crystal & symmetry & case & functional & result \\
\hline
Zr4ZnO2 & P2_1/m & neutral Zr monovacancy (16-fold site), periodic cell with 28 atoms & DFT (r2SCAN) & near-Fermi-level density of states (DOS, window half-width ≈ 0.4 eV) 0.444 states/eV per atom \\
zeta-Cu10Sn3 & P6_3/m & Ge atom occupying a Sn lattice site, on 1 of 6 sublattice sites & DFT (PBEsol) & near-Fermi-level density of states (DOS, window half-width ≈ 0.4 eV) 0.235 states/eV per atom \\
Ir5Co7 & Pmm2 & neutral Co monovacancy (site 4 of 7), periodic cell with 48 atoms & DFT (PBEsol) & near-Fermi-level density of states (DOS, window half-width ≈ 0.4 eV) 1.190 states/eV per atom; electron spin polarization in an energy window around E_F -9.33 %; total spin magnetic moment of the cell 46.56 μ_B; highest spin magnetic moment among all atomic sites 1.885 μ_B \\
ScPt7 & Fm-3m & Pd substituting for Pt (next to 10 Pt and 2 Sc), 1 in 28 & r2SCAN+rVV10 & near-Fermi-level density of states (DOS, window half-width ≈ 0.4 eV) 0.888 states/eV per atom \\
TaZn2 & P6_3/mmc & Ga atom occupying a Zn lattice site (6-fold site), Ga doping level: 12.5% & hybrid DFT (HSE06) & near-Fermi-level density of states (DOS, window half-width ≈ 0.4 eV) 0.295 states/eV per atom \\
L21 TiCu2Al & - & As atom occupying an Al lattice site, on 1 of 8 sublattice sites & hybrid DFT (HSE06) & near-Fermi-level density of states (DOS, window half-width ≈ 0.4 eV) 0.349 states/eV per atom \\
VIn2AlO6 & R3 & Mn atom occupying a vanadium lattice site, on 1 of 4 sublattice sites & DFT (PBEsol) & near-Fermi-level density of states (DOS, window half-width ≈ 0.4 eV) 0.323 states/eV per atom; electron spin polarization in an energy window around E_F 98.02 %; total spin magnetic moment of the cell 9.985 μ_B; highest spin magnetic moment among all atomic sites 3.935 μ_B \\
ordered BaMg0.5Zn1.5Si2 & P-4m2 & Ga atom occupying a Zn lattice site (4-fold site), on 1 of 12 sublattice sites & r2SCAN+SOC & near-Fermi-level density of states (DOS, window half-width ≈ 0.4 eV) 0.215 states/eV per atom \\
Nb2MoAl9 & C2/m & Zn atom occupying an Al lattice site (site 5 of 5), on 1 of 27 sublattice sites & hybrid DFT (HSE06) & near-Fermi-level density of states (DOS, window half-width ≈ 0.4 eV) 0.100 states/eV per atom; electron spin polarization in an energy window around E_F 26.18 %; total spin magnetic moment of the cell 1.231 μ_B; highest spin magnetic moment among all atomic sites 0.604 μ_B \\
Nb3In & Pm-3n & Mn atom occupying a Nb lattice site, on 1 of 24 sublattice sites & hybrid DFT (HSE06) & near-Fermi-level density of states (DOS, window half-width ≈ 0.4 eV) 0.841 states/eV per atom; electron spin polarization in an energy window around E_F -2.94 %; total spin magnetic moment of the cell 5.044 μ_B; highest spin magnetic moment among all atomic sites 4.314 μ_B \\
IrO2 & P42/mnm & Pt substituting for Ir, 1 in 8 & DFT (PBEsol) & near-Fermi-level density of states (DOS, window half-width ≈ 0.4 eV) 0.461 states/eV per atom \\
Li3MgAl4 & P-4m2 & - & DFT (PBEsol) & near-Fermi-level density of states (DOS, window half-width ≈ 0.4 eV) 0.333 states/eV per atom \\
TaNb2Mn3 & P4/mmm & - & MS1 & near-Fermi-level density of states (DOS, window half-width ≈ 0.4 eV) 0.325 states/eV per atom \\
MgScAu & P-62m & Ag atom occupying an Au lattice site (next to 3 Mg and 6 Sc), on 1 of 9 sublattice sites & DFT (PBEsol) & near-Fermi-level density of states (DOS, window half-width ≈ 0.4 eV) 0.821 states/eV per atom \\
ordered PtS1.25Te0.75 & Pm & - & rVV10 & near-Fermi-level density of states (DOS, window half-width ≈ 0.4 eV) 0.311 states/eV per atom \\
La3In4Ge & I4/mcm & - & optB88-vdW & near-Fermi-level density of states (DOS, window half-width ≈ 0.4 eV) 0.667 states/eV per atom \\